DFT results

tetragonal Rb2Cu2TiS4 (P4_2/mcm, tetragonal), H_i by r²SCAN with HSE06 band edges (remark: further charges may be stable) → (+1/−1) transition level above the valence band 1.73 eV, (+1/−1) transition level below the conduction band 0.90 eV
orthorhombic Cd2ZnSe2S (Cmc2_1, orthorhombic), Va_Se by DD-RSH-CAM → (+2/0) transition level above the valence band 1.39 eV, (+2/0) transition level below the conduction band 1.19 eV
trigonal GaAlN2 (P3m1, trigonal), Mg_Ga by DFT-HSE06 (remark: further charges may be stable) → (0/−1) acceptor level above the valence band 0.48 eV, (0/−1) acceptor level below the conduction band 3.74 eV
4H-SiC, Si_C–H_i pair by DFT-HSE06 → (+1/−1) transition level above the valence band 1.85 eV, (+1/−1) transition level below the conduction band 1.29 eV
Mg4P6N12S (I-43m), S on N's site by DFT-HSE06 → (+1/−1) transition level above the valence band 4.35 eV, (+1/−1) transition level below the conduction band 2.00 eV
rhombohedral Ca8AsP3I4 (R-3m, rhombohedral), As_P by DD-RSH-CAM → (+1/0) donor level above the valence band 0.22 eV, (+1/0) donor level below the conduction band 2.53 eV
monoclinic SrSeO3 (P2_1/c, monoclinic), Na_Sr by r²SCAN+rVV10 with HSE06 band edges (remark: further charges may be stable) → (0/−1) acceptor level above the valence band 1.01 eV, (0/−1) acceptor level below the conduction band 4.87 eV
alpha-Si3N4, Zn_Si, site 6c at 0.09 0.83 0.29 by r²SCAN with HSE06 band edges (remark: further charges may be stable) → (−1/−2) double acceptor level above the valence band 1.97 eV, (−1/−2) double acceptor level below the conduction band 4.17 eV
rhombohedral Pb2ZrTiO6 (R3m, rhombohedral), Ta_Pb, site 3a at 0 0 0 by DFT-HSE06 (remark: further charges may be stable) → (+3/+2) triple donor level above the valence band 2.98 eV, (+3/+2) triple donor level below the conduction band 0.93 eV, (+2/+1) double donor level above the valence band 3.49 eV, (+2/+1) double donor level below the conduction band 0.41 eV
hexagonal La2O3 (P-3m1), Ge on La's site by DFT-r2SCAN → (+1/−1) transition level above the valence band 2.64 eV, (−1/−3) transition level above the valence band 3.80 eV
hexagonal perovskite Ba3MgSb2O9, K_Ba, site 4f at 1/3 2/3 0.09 by r²SCAN with HSE06 band edges (remark: further charges may be stable) → (0/−1) acceptor level above the valence band 0.78 eV, (0/−1) acceptor level below the conduction band 4.04 eV
monoclinic Sb2S3 (C2/m, monoclinic), S_Sb, site 4i at 0.01 0 0.29 by DFT-HSE06 → (+1/−1) transition level above the valence band 0.66 eV, (+1/−1) transition level below the conduction band 1.11 eV